Q: What does r²SCAN+rVV10 give for interstitial As in alpha-GeTe [R3m]?
A: The Bader charge of the As atom (defect charge +1) is -0.24 e, the Bader charge of the As atom (defect charge 0) is -0.30 e and the Bader charge of the As atom (defect charge -1) is -0.38 e.

Q: What does r2SCAN give for an arsenic-on-titanium substitution (AsTi) in rutile TiO$_{2}$ [P4$_{2}$/mnm, tetragonal] (remark: this charge state isn't settled)?
A: The Bader charge of the As atom (defect charge +1) is 2.92 e and the Bader charge of the As atom (defect charge -1) is 2.01 e.

Task: estimate the r2SCAN result for interstitial As in zinc-blende AlP [F-43m].
Answer: Bader charge of the As atom (defect charge +1) -0.51 e, Bader charge of the As atom (defect charge 0) -1.00 e and Bader charge of the As atom (defect charge -1) -1.33 e

Task: estimate the r²SCAN+rVV10 result for an arsenic-on-selenium substitution (AsSe) in 2H-MoSe$_{2}$ [P6$_{3}$/mmc, hexagonal].
Answer: Bader charge of the As atom (defect charge -1) -0.41 e

Q: What does r2SCAN give for an arsenic-on-lithium substitution (AsLi) in LiNbO3-type LiTaO$_{3}$?
A: The Bader charge of the As atom (defect charge +4) is 2.86 e and the Bader charge of the As atom (defect charge +2) is 1.81 e.